DFT results

Q: What does PET-OMat-S (machine-learned potential) give for Al₂Ni₄Hf₄SbAs (I-4)?
A: The polycrystalline shear wave velocity is 2.938 km s⁻¹ and the θD from elastic constants is 374.4 K.

Q: What does PBEsol give for PdCo₅ (P4/mmm)?
A: The polycrystalline shear wave velocity is 3.205 km s⁻¹ and the θD from elastic constants is 477.3 K.

Task: estimate the PBEsol result for Mn₂TiCrZr₂ (Cmcm).
Answer: polycrystalline shear wave velocity 2.219 km s⁻¹ and θD from elastic constants 303.6 K

Q: What does PBEsol give for Mn₂Ge (P-62m)?
A: The polycrystalline shear wave velocity is 2.863 km s⁻¹ and the θD from elastic constants is 403.2 K.

Task: estimate the PET-OMat-S (machine-learned potential) result for PdNiPt₂Fe₈ (C2/m).
Answer: polycrystalline shear wave velocity 1.612 km s⁻¹ and θD from elastic constants 232.3 K

Q: What does PBEsol give for VHf₃N (Cmcm)?
A: The polycrystalline shear wave velocity is 2.327 km s⁻¹ and the θD from elastic constants is 307.3 K.

Task: estimate the r2SCAN result for VZnHgGa (Pmmm).
Answer: polycrystalline shear wave velocity 2.400 km s⁻¹ and θD from elastic constants 318.9 K

Task: estimate the PET-OMat-S (machine-learned potential) result for Pd₄Ge₄SeS₃ (P1).
Answer: polycrystalline shear wave velocity 2.668 km s⁻¹ and θD from elastic constants 338.4 K